{"formula": "reaction SiN(CH3)2* → N(CH3)2* + Si* on Si/Ti-terminated C54-TiSi2(131) (axes a < b < c)", "xc": "RPBE//rev-vdW-DF2", "remark": "not checked against measurements", "reaction energy (each species adsorbed separately) [eV]": -0.07}
{"formula": "otherwise hydrogen-covered (000-1) face of 4H-SiC with bilayer steps", "case": "reaction SiH2(g) → SiH2* (addition to dangling bonds; the Si atom bridges the two sites) at two neighbouring atoms of a step's edge (bare Si and bare Si), slab model with a 2.62 nm² lateral cell", "xc": "rev-vdW-DF2//r2SCAN+rVV10", "remark": "not checked against measurements; a structure isn't fully relaxed; its electronic state is in doubt", "reaction energy (from the separated reactants to the product) [eV]": -4.13}
{"formula": "reaction CH* → C* + H* on Al/Sc-terminated Al3Sc(111) precovered with 13.8 Al per nm²", "case": "slab area 1.16 × 10⁻¹⁴ cm² per cell", "xc": "rev-vdW-DF2", "remark": "not checked against measurements", "reaction energy (each species adsorbed separately) [eV]": 0.72}
{"formula": "Si(100)-(2×1):H with one H on each dimer atom", "case": "etch step (*Ge)(*Si)(*SiH)SiH + F2(g) → (*Ge)(*Si)SiHF + *SiHF (F2 breaking the Si-Si dimer bond; Ge in place of one of the site's Si neighbours), periodic surface cell, 1.18 nm² in area", "xc": "r2SCAN+rVV10", "remark": "not checked against measurements", "reaction energy (from the separated reactants to the product) [eV]": -7.88, "reaction energy (from the separated reactants to the product, at the best site found) [eV]": -7.95}